Computed values

## w-AlN, vanadium-for-Al substitution, charge -1, spin 3/2, about C1 symmetry, nucleus: Al with 4 N at 1.83 to 1.91 Å, 3.11 Å from the atom with the most spin
DD-PBE0 on HSE06 geometries results
remark: the isotropic part lacks core polarization
²⁷Al isotropic hyperfine coupling constant: 6.19 MHz
axial part b of the aluminum-27 hyperfine interaction (A∥ = A_iso + 2b): -0.52 MHz

## theta-Al2O3, F_O, 3-fold Al-coordinated O site, mean distance 1.79 Å, total magnetic moment 0 μB for q = +1 and 1 μB for q = 0, metastable configuration for q = +1
DD-r2SCAN results
remark: one charge is never the lowest (negative U); such values missed their lab check
optical ionization energy (vertical) for electron detrapping from charge 0: 4.40 eV
vertical transition energy for radiative hole capture, initial charge state 0: 4.25 eV

## Cl-for-Si substitutional defect at the coincidence heterointerface between C54 TiSi2(001) and N-terminated TiN(111), substituting on the most compressed Si site, one solute atom per 1.38 nm², matched at 7:19 surface cells, rotated by 4.2°, TiN strained by -3.1% and -3.6%, with a the shortest axis and c the longest
r²SCAN results
remark: not checked against measurements; an idealized interface, with no sites tried inside the TiN; may depend strongly on the coverage; the solute relaxes over 1 Å off that site
bulk-to-segregation-site energy difference for the solute, substitutional in bulk TiSi2 as reference (negative = exothermic segregation): -0.09 eV

## alpha-As2Te3, Gd_As, 4i lattice site, nearest-neighbour shell of 3 Te atoms, mean separation 2.67 Å
HSE results
remark: a lower state may be missing; this method missed its lab check
only thermodynamically stable charge state: 0.00 e

## CHC(O)O on Pt(111)
r2SCAN+rVV10//rev-vdW-DF2 results
remark: the same calculation in rev-vdW-DF2 missed its lab check
ΔEf (vs. CH4(g), H2O(g), H2(g)): 3.67 eV

## LaF3(0001) slab, ligand transfer F* + BBr3 → Br* + BFBr2, which hands Br to a top La atom (originally bonded to 9 F), 1.33 nm² surface cell
transition-state theory on rev-vdW-DF2//r2SCAN+rVV10 results
remark: r2SCAN+rVV10 missed its lab check on barriers; a lower path may exist
log10 k_ads→TS (s⁻¹) at 150 °C, adsorbed state as reactant: 5.7
log10 k_ads→TS (s⁻¹) at 250 °C, adsorbed state as reactant: 7.1
log10 k_ads→TS (s⁻¹) at 350 °C, adsorbed state as reactant: 8.1

## one F atom on free-standing graphene with a six-atom hole (one ring) whose 6 rim atoms each carry one F
rev-vdW-DF2 on r2SCAN+rVV10 geometries results
remark: r2SCAN+rVV10 missed the one such barrier measured; the atom probably desorbs more easily than it passes; changing places with one of the sheet's atoms may be far easier; changing places with one of the sheet's atoms is probably far easier; partly strain, at r2SCAN+rVV10's lattice constant
energy barrier for passing through the sheet from the landing site: 2.50 eV

## fluorinated rutile SnO2 (110) facet with 9.3 × 10¹⁴ F atoms/cm², reaction Sn* + F* + Ga(NMe2)3(g) → Sn(NMe2)* + GaF(NMe2)2(g) at a top Sn atom (originally bonded to 5 O and 1 F), 1.29 nm² surface cell
RPBE//r2SCAN+rVV10 results
remark: not checked against measurements; a ligand is more a radical than an anion; electrons also move or pair; its electronic state is in doubt; sensitive to the slab's thickness
reaction energy of the ligand's uptake: -0.83 eV

## SiO2(101) (α-cristobalite) with 4.9 Si-H per nm², O atom (in C2H5O2; bonded to C, and to Si of the surface) of reacted acetic acid (turned into C2H5O2 (with H from the slab, on Si)), areal coverage of 0.61 per square nanometer
HSE06 ΔSCF on r2SCAN+rVV10 geometries results
remark: not checked against measurements; other products may be lower
O 1s core-electron binding energy shift (ΔCEBE) relative to O bound to C in an isolated AcOH molecule: -0.64 eV

## bare MgO(100), surface Mg atom (bonded to 5 O, and to N of the adsorbate; 0.1 Å above the adsorbate-free surface's top heavy atom; one of 2 alike) beside intact adsorbed SiH2(NEt2)2, coverage 0.57 per nm²
HSE06 ΔSCF on r2SCAN+rVV10 geometries results
remark: its lab check passed, but had no case like this; its calibration, in a metal, may not carry over
BE(Mg 2p3/2) relative to E_vac of the surface prior to adsorption (single-line experimental calibration): 53.76 eV

## antipolar Pbca-Hf0.75Zr0.25O2 with 12.5% of the host cations replaced by gadolinium and 3.12% of the oxygen sites left vacant to compensate, cell and ions relaxed to zero stress, single Hf21Zr7Gd4O62 SQS cell
HSE06 on r2SCAN+rVV10 geometries results
remark: not checked against measurements; 4f levels left out
calculated E_gap (counting any defect levels): 5.38 eV

## the reaction N2H4* → 2 NH2* on Mo(110) precovered with 12.5 CO per nm², 1.12 nm² cell
harmonic transition-state theory on optB88-vdW//rev-vdW-DF2 results
remark: the same calculation in rev-vdW-DF2 missed its lab check on clean surfaces' barriers; any barrier to entering the layer is left out
log10 of the reactive uptake coefficient at 300 °C, excluding site blocking by the layer: -2.4

## cubic diamond (C), N_C–Be_C center, charge 0, spin 1/2, about Cs symmetry, nucleus: C with 3 C at 1.49 to 1.51 Å and 1 Be at 1.77 Å, with the most spin
HSE results
smallest-magnitude principal component of the carbon-13 HFC tensor: 43.4 MHz
principal ¹³C hyperfine coupling constant of intermediate magnitude: 44.0 MHz
¹³C hyperfine principal value Azz (largest in magnitude): 178 MHz
core-polarization contribution to the ¹³C isotropic hyperfine coupling constant: -50.7 MHz

## addition WOF4(g) + HCOOH(g) → W(HCOO)(OH)F4(g)
ωB97X-D3(BJ) results
Hirshfeld charge of W in the first reactant: 1.01 e
d(H–O) of the reacting bond in the second reactant: 0.97 Å
Mayer bond order in reactant 2 of the H–O bond involved in the reaction: 0.95

## regular Si-O bond near the interface of amorphous SiO2 on β-Ga2O3(-201), 1.7 Å into the amorphous SiO2 from interface 1, total charge 0, reaction: Si-O + H2 → Si-H + H-O
HISS results
remark: one path at one site in one model; the bonds that change differ from those named; an end point may not be fully relaxed; not checked against measurements
energy change from the isolated neutral site and gaseous H2 to the final state: 0.17 eV

## amorphous HfO2 with 6.7 F atoms/nm², surface Hf atom (bonded to 3 O and 2 F, and to F of the adsorbate; 3.4 Å below the adsorbate-free surface's top heavy atom) beside reacted NF3 (split into NO (with O from the slab, with no bond to the surface) and 3 × F (on Hf)), areal coverage of 0.84 per square nanometer
PBEsol ΔSCF on r2SCAN+rVV10 geometries results
remark: its lab check passed, but had no case like this; one small patch, and a learned potential made the glass; the surface is metastable, as it has a lower form; other products may be lower; less sure for a transition metal in a compound
Hf 4f7/2 core-level shift with respect to the substrate line: 1.08 eV

## ZrSiO4 (space group I4_1/amd, no. 141), Ag_Si
DD-RSH-CAM results
emission bandwidth at 300 K for electron capture by a center of charge -1: 0.73 eV

## atomic F adsorbed on Al/Cu-terminated η2-CuAl(001) (axes b < c < a)
r2SCAN+rVV10//rev-vdW-DF2 results
remark: the same calculation in rev-vdW-DF2 missed its lab check
surface binding energy of the adsorbate, Eb (negative if bound): -5.66 eV
E_form using HF gas and H2 gas as references: -1.99 eV

## H3PO4-mediated Si–N bond cleavage in the Si(NH2)3-NH2 cluster model of SiN_x in water, 4 additional explicit water molecules, 1 M etchant, associative pathway, not the lowest path found
LC-ωPBE-D3(BJ)/SMD//B3LYP-D4 results
remark: this method missed its lab check; rough, as a constrained structure stands in for a saddle; ωB97M-V's Si-N barriers are far below those from measured etch rates
overall free-energy barrier ΔG‡ (25 °C, largest climb from the reactants or any earlier minimum): 56.7 kJ mol⁻¹

## elementary step *MoO2I2 → *MoOI2 + *O on tetragonal-phase MoSi2(110) with mixed Mo/Si termination
harmonic transition-state theory on rev-vdW-DF2 results
remark: this method missed its lab check on barriers; it probably has a faster way to split; no saddle, as the path falls straight to the products
decadic logarithm of the forward rate coefficient in s⁻¹ at 200 °C: 10.2
decadic logarithm of the forward rate coefficient in s⁻¹ at 300 °C: 10.5
decadic logarithm of the forward rate coefficient in s⁻¹ at 400 °C: 10.7
log10 of the backward rate constant in site⁻¹ s⁻¹ at 300 °C and unit coverages: 8.5
common logarithm of the reaction probability per molecule striking the surface from the gas at 300 °C: 0.0

## the aqueous cleavage of the Ge-Si bond of Ge(SiH3)2(OH)-SiH3 (a cluster model of SiGe) by HF2⁻ with NH4⁺, 3 further explicit waters, etchant at 1 mol/L, its parts already together, direct path with no adduct
LC-ωPBE-D3(BJ)/SMD//B3LYP-D4 results
remark: this method missed its lab check; the change with temperature is unreliable; ωB97M-V's barriers for Ge and SiGe are far above those from measured etch rates
log10(k_Eyring/s⁻¹) per bond at 80 °C with 1 mol/L pre-associated etchant: -13.9

## hydrogen interstitial defect in amorphous In-W-Zn oxide of metal composition In:W:Zn = 3:1:2, 155-atom cell, configuration 2
DD-PBE0 + transition-state theory with r2SCAN prefactors results
remark: a learned potential made the glass; the activation energy is too high, to judge by measurements on In-Ga-Zn oxides
log₁₀ D_eff (cm² s⁻¹) at 100 °C, accounting for trapping in charge state -1, with the Fermi level at the conduction-band minimum: -30.9
log₁₀ D_eff (cm² s⁻¹) at 200 °C, accounting for trapping in charge state -1, with the Fermi level at the conduction-band minimum: -24.5
log₁₀ D_eff (cm² s⁻¹) at 300 °C, accounting for trapping in charge state -1, with the Fermi level at the conduction-band minimum: -20.2
log₁₀ D_eff (cm² s⁻¹) at 400 °C, accounting for trapping in charge state -1, with the Fermi level at the conduction-band minimum: -17.3

## TaSi2 (space group P6_222, no. 180), Rh diffusion by exchange with a vacancy, substituting for Si, as a complex with a vacant Si site
PBEsol on r2SCAN geometries results
remark: the same calculation in r2SCAN missed its lab check
activation energy of diffusion at a fixed vacancy concentration: 0.70 eV

## bare RuAl(110), surface Ru atom (bonded to 6 Al and 4 Ru, and to 3 C of the adsorbate; 0.4 Å above the adsorbate-free surface's top heavy atom) beside intact adsorbed (2,4-dimethylpentadienyl)(ethylcyclopentadienyl)ruthenium, coverage 1.00 per nm²
r2SCAN on r2SCAN+rVV10 geometries results
remark: partly dissociated, with a bond stretched by over 18%
Bader charge on Ru in the ground state: -1.07 e
Bader charge of Ru with the core hole (hole charge included): -1.06 e